First-principles data

crystal, space group, functional, D(E) averaged from about 0.2 eV below to about 0.2 eV above E_F [states/eV per atom]
Al3CuSc2, Cm, rVV10, 0.682